* ThAu2In, (110) slab, around 12 angstroms thick, outermost gold swapped out for mercury: DFT-r2SCAN (remark: doubtful) density of states N(E) averaged over approximately EF ± 0.2 eV 0.491 states/eV per atom
* ScAu2Al (Fm-3m), (110) surface, 6.9 Å film: DFT-r2SCAN (remark: doubtful) density of states N(E) averaged over approximately EF ± 0.2 eV 0.493 states/eV per atom
* trigonal Pt2Au (P-3m1, no. 164), (0001) surface plane, t_film = 13.9 Å: WC density of states N(E) averaged over approximately EF ± 0.2 eV 1.152 states/eV per atom
* tetragonal Sc2Ge (P4/nmm, no. 129), (101) surface plane, t_film = 10.6 Å: DFT-PBEsol density of states N(E) averaged over approximately EF ± 0.2 eV 1.371 states/eV per atom